Calculated properties

formula, symmetry, theory, volume [Å³/atom]
AlB3N2P2, Imm2, PET-OMat-S (machine-learned potential), 15